HSE06 run on Ca2HfPt4Ga3 in P-4m2, neutral Hf-on-Pt antisite (site 2 of 3), 30-atom cell finished: density of states within about 0.4 eV of the Fermi energy = 0.462 states/eV per atom
r2SCAN run on Sc2NiIn in P4/mmm, neutral In vacancy, 32-atom cell, from the pure elements finished: defect formation energy = 2.03 eV
HSEsol run on RhCo5Ni4 in P1 finished: density of states within about 0.4 eV of the Fermi energy = 0.338 states/eV per atom, spin polarisation in the vicinity of the Fermi level = -43.06 %, largest single-site spin moment (m_max) = 2.210 Bohr magnetons
HSE06 run on As2Ga7P3Sb2 in Cm finished: calculated widest DOS gap near the Fermi level E_F = 0.301 eV, calculated HOMO-LUMO gap = 0.301 eV
SevenNet-l3i5 (machine-learned potential) run on Au3Rh2Zn4 in P-3m1 finished: volume = 15.2 Å³ per atom
MACE-MPA-0 (machine-learned potential) run on Al2As7B2In4Sb in Cm finished: longitudinal acoustic velocity (polycrystalline average) = 4.410 km s⁻¹, polycrystalline transverse sound velocity = 2.218 km s⁻¹, elastic-constant Debye temperature T_D = 254.7 K
HISS run on Au2Se4SiSr(010) in I222, 15.4 Å thin film (remark: doubtful: it includes the strain energy of another functional's geometry) finished: surface energy per unit area = 0.37 J/m2
r2SCAN run on La3Ni8Y in Cm finished: density of states within about 0.4 eV of the Fermi energy = 0.615 states/eV per atom
r2SCAN run on CN2Nb2Ta in P3m1, neutral niobium vacancy defect (site 1 of 4), 48-atom supercell, elemental reference states finished: defect formation energy = 3.69 eV
BEEF-vdW run on Cd3K2P4Sn(010) in Cm, 4.3 Å thin film finished: conduction band minimum below the vacuum level = 2.76 eV
r2SCAN+rVV10 run on MoNbSi(001) in Pnma, 12.0 Å thin film finished: surface energy per unit area = 2.83 J/m2
HSE12s run on Pt5W(010) in Cmmm, 5.9 Å thin film finished: work function φ = 5.01 eV